r2SCAN+U predicts that MgSc₇Cr₈Te₈O₄₈ [P1̄] (remark: the magnetic order is undecided) has a largest atomic moment of 2.41 μB, a magnetisation of 0.16 T, a size of the spin polarisation at Fermi level of 100 % and a lead of parallel spins over the best other order of -4 meV per magnetic atom.